First-principles data

Task: estimate the TASK result for an O vacancy near the a-Al2O3/ZnO(11-20) interface (4.2 Å into the amorphous Al2O3 from interface 1, at a site bonded to 3 Al) (remark: one site in one model; one charge is only metastable; the same calculation in HSE06 missed its lab check).
Answer: thermodynamic charge transition level ε(+1/0) referenced to the ZnO valence band maximum 2.79 eV